Calculated properties

| Formula | Symmetry | Functional | Bulk modulus B [GPa] |
|---|---|---|---|
| Ga₆Ta₁₀C | P-31m, No. 162 | r2SCAN meta-GGA | 206 |
| SnPd₄Sc₅ | P4/mmm, No. 123 | r2SCAN meta-GGA | 107 |
| C₂₈H₃₂N₂Si₂ | P-1, No. 2 | r2SCAN+rVV10 | 11 |
| Ir₆MnSc₅ | Immm, No. 71 | r2SCAN meta-GGA | 183 |
| Ga₄Ir₄Ba₃ | I-43m, No. 217 | r2SCAN meta-GGA | 96 |
| Al₇Cu₂Y₃ | R-3m, No. 166 | r2SCAN meta-GGA | 95 |
| Pt₈La₃Ge₃ | C2/m, No. 12 | r2SCAN meta-GGA | 134 |
| cubic pyrochlore Y₂Ge₂O₇ | - | r2SCAN meta-GGA | 216 |
| Zn₂Gd | Imma, No. 74 | r2SCAN meta-GGA | 65 |
| BaZn5 | Cmcm | r2SCAN meta-GGA | 58 |
| AlCoSi | P2₁/m, No. 11 | r2SCAN meta-GGA | 153 |
| PdCa₂N | Cmcm, No. 63 | r2SCAN meta-GGA | 62 |
| Ru₆Mn₅V | Cmmm, No. 65 | r2SCAN meta-GGA | 214 |
| ZrCu₂Te₂S | C2/m, No. 12 | r2SCAN meta-GGA | 48 |
| MnAg₆GeS₈ | F-43m, No. 216 | r2SCAN meta-GGA | 61 |
| Na3Li3In2F12 | Ia-3d | r2SCAN meta-GGA | 44 |